Simulation summary

1. SiC (silicon carbide) [F4̄3m, #216], in shear on (110) along [1-10], other stresses relaxed: r²SCAN strain energy at 1.4% shear strain 0.9 meV/atom, strain energy at 3.5% shear strain 5.5 meV/atom, strain energy at 7% shear strain 22.0 meV/atom, strain energy at 10.5% shear strain 49.2 meV/atom, strain energy at 14% shear strain 86.6 meV/atom, strain energy at 17.5% shear strain 133.7 meV/atom
2. Mo (molybdenum) [Im3̄m, #229], ordered alloy with Pd on 1 of 16 Mo sites, neutral Mo15Pd cell of symmetry Pm-3m, in tension along [100], other stresses relaxed: r²SCAN energy relative to the unstrained structure at 1% tensile strain 1.6 meV/atom, energy relative to the unstrained structure at 2.5% tensile strain 9.6 meV/atom, energy relative to the unstrained structure at 5% tensile strain 36.0 meV/atom, energy relative to the unstrained structure at 7.5% tensile strain 75.5 meV/atom, energy relative to the unstrained structure at 10% tensile strain 124.4 meV/atom, energy relative to the unstrained structure at 11.2% tensile strain 150.8 meV/atom
3. CoAl [Pm-3m], in tension along [221], other stresses relaxed: r²SCAN (remark: run without spin, though a magnetic state lies lower at the highest stress) energy relative to the unstrained structure at 15% tensile strain 197.1 meV/atom
4. Cu [Fm-3m], ordered alloy with Rh on 1 of 16 Cu sites, neutral Cu15Rh cell of symmetry Im-3m, in tension along [110], other stresses relaxed: r²SCAN energy relative to the unstrained structure at 10% tensile strain 29.6 meV/atom